Relaxed structures from a DFT study of Al on Ge's site next to F on O's site in GeO2 (P3121)

They can include metastable forms, forms that only their symmetry keeps from distorting, and reference structures, such as a clean host or a free molecule. Many lattices were held, and may come from another functional. Learned potentials proposed many of the starting structures, and made any amorphous part.

A supercell with the defect (1 Al, 1 F, 41 Ge and 83 O atoms, charge -1, net moment 1 μB), relaxed in HSE06:
126
Lattice="-2.4936 4.3191 -11.3491 12.4682 -4.3191 0 -9.9746 -8.6383 0" pbc="T T T"
Ge -1.122 -1.957 -11.338
Ge 3.848 -1.96 -11.348
Ge -3.634 2.314 -11.317
Ge 1.307 2.468 -11.317
O 0.768 -4.735 -10.857
O -9.385 -4.714 -10.791
O -4.222 -4.735 -10.822
O 8.192 -0.47 -10.825
O -6.718 -0.416 -10.807
O -1.737 -0.424 -10.801
O 3.255 -0.417 -10.822
O -3.766 -7.352 -9.981
O -6.262 -3.032 -9.998
O -1.262 -3.035 -9.978
O 3.695 -3.04 -9.989
O 1.241 1.327 -9.984
O -3.779 1.244 -9.949
F 0.853 -7.661 -9.702
Ge -5.244 -4.332 -9.469
Ge -0.221 -4.344 -9.491
Ge 4.714 -4.345 -9.456
Ge 2.242 0.019 -9.472
Ge 7.224 -0.02 -9.453
Al -10.349 -4.465 -9.363
Ge -2.745 -0.052 -9.425
O 3.689 -5.653 -8.966
O -6.256 -5.649 -8.97
O -1.253 -5.637 -8.956
O -3.777 -1.38 -8.974
O 1.212 -1.288 -8.954
O 6.19 -1.313 -8.924
O -1.283 2.788 -8.9
O -1.772 -8.238 -8.075
O -9.34 -3.918 -8.067
O -4.284 -3.934 -8.069
O 0.74 -3.905 -8.098
O 5.686 -3.911 -8.072
O 3.237 0.404 -8.088
O -1.817 0.253 -7.982
Ge 3.795 -6.75 -7.595
Ge -6.139 -6.687 -7.576
Ge -1.109 -6.707 -7.591
Ge -3.656 -2.395 -7.562
Ge 1.336 -2.358 -7.585
Ge 6.317 -2.379 -7.552
Ge -1.163 1.811 -7.517
O -7.008 -2.585 -7.08
O 2.976 -2.575 -7.05
O -4.502 -6.912 -7.036
O 0.514 -6.927 -7.032
O -2.029 -2.648 -7.011
O 7.951 -2.627 -7.021
O 0.474 1.565 -6.965
O -7.021 -6.006 -6.241
O -1.966 -6.044 -6.225
O 3.004 -6.013 -6.208
O -4.519 -1.691 -6.222
O 0.474 -1.721 -6.21
O 5.466 -1.709 -6.185
O 10.472 -1.828 -6.132
Ge -8.64 -6.288 -5.676
Ge 1.374 -6.262 -5.674
Ge -3.604 -6.246 -5.7
Ge 6.302 -6.246 -5.712
Ge -1.159 -1.956 -5.67
Ge 3.821 -1.929 -5.673
Ge 8.82 -1.994 -5.648
O 3.198 -9.068 -5.171
O -4.144 -4.666 -5.21
O 0.749 -4.724 -5.155
O -1.748 -9.077 -5.147
O 5.717 -4.711 -5.148
O -1.765 -0.422 -5.129
O 3.214 -0.392 -5.143
O -8.724 -7.29 -4.251
O -3.726 -7.304 -4.319
O 1.223 -7.324 -4.297
O 8.659 -3.051 -4.269
O -6.256 -3.012 -4.346
O -1.26 -3.007 -4.283
O 3.686 -2.999 -4.304
Ge -5.188 -4.291 -3.865
Ge -2.734 -8.624 -3.785
Ge 2.233 -8.643 -3.786
Ge -0.231 -4.311 -3.778
Ge 4.722 -4.291 -3.779
Ge 9.726 -4.319 -3.748
Ge 2.256 0.031 -3.743
O -6.108 -5.706 -3.48
O -1.259 -5.612 -3.258
O 3.703 -5.6 -3.267
O 6.194 -1.265 -3.252
O 1.205 -9.926 -3.232
O 8.719 -5.639 -3.236
O 1.229 -1.273 -3.232
O -6.697 -8.183 -2.4
O -1.736 -8.216 -2.414
O 3.251 -8.211 -2.439
O -4.269 -3.911 -2.432
O 0.765 -3.898 -2.412
O 5.702 -3.86 -2.406
O 10.725 -3.894 -2.39
Ge -6.056 -6.615 -1.991
Ge 1.408 -11.003 -1.866
Ge -1.122 -6.68 -1.888
Ge 3.853 -6.678 -1.904
Ge -3.627 -2.396 -1.873
Ge 1.369 -2.358 -1.872
Ge 6.303 -2.321 -1.865
O 3.049 -11.216 -1.382
O -4.445 -6.91 -1.395
O 0.518 -6.912 -1.37
O 5.504 -6.869 -1.406
O 3.006 -2.582 -1.356
O 7.946 -2.587 -1.357
O -1.996 -2.663 -1.343
O -6.931 -5.687 -0.82
O 0.507 -10.372 -0.51
O -4.52 -10.284 -0.508
O 7.991 -6.067 -0.499
O -1.973 -6.029 -0.514
O 3.008 -6.037 -0.521
O 0.483 -1.743 -0.508
Ge -1.132 -10.6 -0.001
Ge 4.033 -10.579 -0.027
Ge -3.619 -6.268 -0.005
